With r²SCAN, we obtain for Zr2BS (R-3m, No. 166) a spectral reflectance R(λ) at 450 nm of 44 %, a spectral reflectance R(λ) at 550 nm of 42 %, a spectral reflectance R(λ) at 633 nm of 43 % and a spectral reflectance R(λ) at 650 nm of 43 %.
With r²SCAN, we obtain for TiNiSi-type LaPdSn a cell volume per atom of 24.6 Å³/atom.
With r²SCAN, we obtain for LaGa3Ge (Cmcm, No. 63) (remark: elastically unstable) an elastic constant C44 of -30.5 GPa, an elastic constant C55 of -0.3 GPa and an elastic constant C66 of 11.2 GPa.
Calculations on YNiCu2Ga (Imm2, No. 44) with r²SCAN yield a hyperbolic spectral bandwidth Δ(ħω) of 0.00 eV and an interband ε2 averaged over 800–2500 nm of 46.